Within HSE06, a Si dangling bond (backed by two O and one Ge) with added Cl near the interface of SiO2 on Ge(001) (d_int = 1.1 Å (in a-SiO2, from interface #2)) (remark: one site in one model; shallow levels aren't counted; a lower structure may be missing) is found to have a defect charge stable across the Ge bandgap of 0.00 e.

a Ge dangling bond (backed by three Ge) with added OH near the interface of Al2O3 on Ge(001) (0.5 Å into the germanium from its lower (001) interface with Al2O3 (interface 2)) was studied in r2SCAN (remark: one site in one model; shallow levels aren't counted; a lower structure may be missing), where its defect charge stable across the Ge bandgap equals 0.00 e.

a Ge dangling bond (backed by three Ge) with added H near the interface of GeO2 on Ge(001) (model 2) (2.3 Å into the Ge from interface 1) was studied in HISS (remark: one site in one model; shallow levels aren't counted; a lower structure may be missing), where its defect charge stable across the Ge bandgap equals 0.00 e.

a Ge dangling bond with two Ge back bonds and one O back bond near the Ge(001)/HfO2 interface after H addition (0.3 Å into the germanium from its lower (001) interface with HfO2 (interface 2)) was studied in r2SCAN (remark: one site in one model; shallow levels aren't counted; a lower structure may be missing), where its defect charge stable across the Ge bandgap equals 0.00 e.